- trigonal ZrSnS2Se2 in P3m1, #156, +2% uniaxial strain along [1-100]: LDA volume 23.0 Å^3/atom